Calculated properties

r²SCAN gives GeSc5Te4 (#87) a mean Bader basin volume (Sc) of 12.4 Å³, a mean Bader basin volume (Ge) of 33.5 Å³ and a mean Bader basin volume (Te) of 37.9 Å³.
r²SCAN+rVV10 predicts that Cl2S2Sr3 (#12) has a distance to the next valence band of 0.00 eV.
r²SCAN predicts that Sr2Ag5Al3 (Ibam) has a states at the Fermi level of 0.38 per eV per atom.
r²SCAN predicts that Mg2PtSrZn (#107) has a volume of 22.9 Å³/atom.